With DFT-PBE, we obtain for orthorhombic Fe<sub>2</sub>Pt<sub>3</sub>Ni<sub>3</sub> in Cmmm, orthorhombic (external pressure of 5 GPa) a volume of 12.8 Å³ per atom.
Calculations on orthorhombic FeCo<sub>2</sub>Ga in Cmmm, orthorhombic ((001) biaxial strain, ε = +1%) with DFT-PBEsol yield a longest distance from Fe to its first shell of neighbours of 2.460 Å and a strain normal to the (001) plane of -1.306 %.